Simulation summary

HSE06 gives indium aluminum nitride (InAlN₂) (#33) a minimum vertical separation between the two lowest conduction bands near the CBM (HSE06, up to 5 eV) of 2.62 eV.
HSE06 gives magnesium mercury telluride (MgHgTe₂) (#122) a minimum vertical separation between the two lowest conduction bands near the CBM (HSE06, up to 5 eV) of 1.23 eV.
HSE06 gives Cd6OS5 (P-4m2) a minimum vertical separation between the two lowest conduction bands near the CBM (HSE06, up to 5 eV) of 1.43 eV.
HSE06 predicts that Cd3GeO5 (P21) (carriers: electrons) has a minimum vertical separation between the two lowest conduction bands near the CBM (HSE06, up to 5 eV) of 3.72 eV.
HSE06 predicts that CdHg₃O₁₆PbSn₃Zn₄ (#3) has a minimum vertical separation between the two lowest conduction bands near the CBM (HSE06, up to 5 eV) of 2.55 eV.
HSE06 gives O₃Te (#150) (carriers: electrons) a minimum vertical separation between the two lowest conduction bands near the CBM (HSE06, up to 5 eV) of 0.65 eV.
HSE06 gives ZnIn2SnP4 (I-42m) a minimum vertical separation between the two lowest conduction bands near the CBM (HSE06, up to 5 eV) of 0.67 eV.